rev-vdW-DF2 run on Ta(CH₃C(CH₂)CH₃)I4 on Al-terminated Al₃Ta(110) (remark: this method missed its lab check) finished: formation energy taking Ta(s), CH₄(g), HI(g) and H₂(g) as the reference states = -1.78 eV
r²SCAN+rVV10//rev-vdW-DF2 run on Ni/Si-terminated NiSi(111) with adsorbed SiF (remark: the same calculation in rev-vdW-DF2 missed its lab check) finished: ΔEf (vs. HF(g), SiH₄(g), H₂(g)) = -2.28 eV
rev-vdW-DF2 run on atomic P adsorbed on Mo(321) (remark: this method missed its lab check) finished: formation energy w.r.t. PH₃(g) + H₂(g) = -2.69 eV
r²SCAN+rVV10//rev-vdW-DF2 run on single Ru atom adsorbed on Ru(0001) with 9.8 preadsorbed O atoms per nm², periodic surface cell of 1.02 square nanometres (remark: the same calculation in rev-vdW-DF2 missed its lab check on clean surfaces; the layer rearranges into a higher form than its reference, and a lower one may exist) finished: formation energy relative to Ru(s) = 2.10 eV, coverage-induced change in adsorption energy from the clean surface (positive if weaker) = 0.73 eV